Calculated properties

compound, symmetry, system, method, remark, result
cubic InTa3, "Pm-3n, no. 223", -, PET-OMAD-S (machine-learned potential), -, volume 18.1 Å3/atom
Zn4SSe2Te, I-42m, -2% uniaxial strain along [001], GGA-PBEsol, doubtful, static εr 10.5